[GGA-PBE] willemite-II silicon nitride, oxygen at the nitrogen position (O(N)), site fraction 1/16: calculated largest energy gap near the Fermi level = 3.623 eV, calculated highest occupied to lowest unoccupied eigenvalue gap = 0.000 eV [observed: undoped Si3N4 (amorphous): band gap = 5.0 eV (approximate value)]
[vdW-DF-cx] monoclinic SnGeSiN4 [Pm], neutral silicon antisite on the tin site (Si(Sn)) (site 1 of 2), 28 atoms/cell: calculated largest energy gap near the Fermi level = 1.900 eV, calculated highest occupied to lowest unoccupied eigenvalue gap = 1.900 eV
[DFT-LDA] WSeTe, arsenic at the tellurium position (As(Te)) in a sheet, site fraction 1/12: calculated largest energy gap near the Fermi level = 1.304 eV, calculated highest occupied to lowest unoccupied eigenvalue gap = 0.000 eV
[HSE06@PBE] orthorhombic germanium diselenide [Fdd2]: calculated largest energy gap near the Fermi level = 2.336 eV, calculated highest occupied to lowest unoccupied eigenvalue gap = 2.336 eV [observed: GeSe2 (amorphous, glass): optical gap = 2.24 eV (approximate)]
[DFT-LDA] BiSb3Te6, neutral tellurium antisite on the antimony site (Te(Sb)) (site 1 of 3) in a sheet, 20 atoms/cell: calculated largest energy gap near the Fermi level = 0.215 eV, calculated highest occupied to lowest unoccupied eigenvalue gap = 0.000 eV
[HSE06 hybrid DFT] Hf3Ti3N4O6 [Amm2]: calculated largest energy gap near the Fermi level = 3.161 eV, calculated highest occupied to lowest unoccupied eigenvalue gap = 3.161 eV
[GGA-PBEsol] galena (lead(II) sulfide), arsenic at the sulfur position (As(S)), site fraction 1/16: calculated largest energy gap near the Fermi level = 0.216 eV, calculated highest occupied to lowest unoccupied eigenvalue gap = 0.000 eV [observed: undoped PbS (NaCl type, Fm-3m): band gap = 0.42 eV (300 K, direct)]
[DFT-LDA] Li6CaCl8 [Fm-3m], Pb substituting for Li, 1 in 12: calculated largest energy gap near the Fermi level = 3.011 eV, calculated highest occupied to lowest unoccupied eigenvalue gap = 0.255 eV